Formula; Case; Theory; Remark; Em into a neighbouring V_Ti [eV]
Li_Ti in a-Ti42Si8N50; mean across local environments, one per site; RPBE on r²SCAN geometries; "not checked against measurements; a learned potential made the glass; sites were chosen for an easy hop of the host's atom"; 0.15
Re_Ti in a-TiB2; mean across local environments, one per site; RPBE on r²SCAN geometries; "not checked against measurements; a learned potential made the glass; sites were chosen for an easy hop of the host's atom"; 2.25
In_Ti in a-Ti42Si8N50; mean across local environments, one per site; RPBE on r²SCAN geometries; "not checked against measurements; a learned potential made the glass; sites were chosen for an easy hop of the host's atom"; 0.46
Ga_Ti in a-Ti42Si8N50; mean across local environments, one per site; RPBE on r²SCAN geometries; "not checked against measurements; a learned potential made the glass; sites were chosen for an easy hop of the host's atom"; 0.54
P on Ti's site in amorphous TiSi; mean over sites; DFT-r2SCAN; "not checked against measurements; a learned potential made the glass; other atoms move most in some hops; some hops don't start from their lowest state; sites were chosen for an easy hop of the host's atom"; 0.37
Sb_Ti in a-TiN; mean across local environments, one per site; RPBE on r²SCAN geometries; "not checked against measurements; a learned potential made the glass; sites were chosen for an easy hop of the host's atom"; 0.39